Computed values

amorphous Si3N4 bearing 4.3 NH2 groups and 4.3 NH groups per square nanometer, B atom (in B2H6; bonded to 3 H, and to N of the surface) of reacted B2H6 (rearranged), coverage 0.86 per nm² by r²SCAN+rVV10 (remark: one small patch, and a learned potential made the glass; the surface is metastable, as it has a lower form; other products may be lower) -> shortest B-H bond distance 1.19 angstrom, longest B–H bond length 1.29 angstrom, B–N bond length to the surface 1.60 angstrom, vertical position with respect to the top non-H surface atom prior to adsorption -0.2 angstrom
bare Ge(100) p(2×2) surface with tilted dimers, B atom (in B2H6; bonded to 3 H, and to Ge of the surface) of reacted B2H6 (rearranged), coverage 0.78 per nm² by r²SCAN+rVV10 (remark: other products may be lower) -> shortest B-H bond distance 1.19 angstrom, longest B–H bond length 1.33 angstrom, B–Ge bond length to the surface 2.08 angstrom, vertical position with respect to the top non-H surface atom prior to adsorption 1.7 angstrom